orthorhombic MgZnSiO₄ (No. 74) / r2SCAN+rVV10 / theoretical band gap: 3.68 eV
tetragonal Sc₄SiGeS₂ (No. 119) / rev-vdW-DF2 / formation energy: -1.47 eV per atom
orthorhombic PdNiAuIn (No. 47), under biaxial strain of -3% in the (001) plane / HSE06 (remark: doubtful) / mean Fermi velocity: 6.923 10⁵ m/s
tetragonal ScPt₆Zn (No. 123) / r2SCAN+SOC / volume: 15.2 Å³ per atom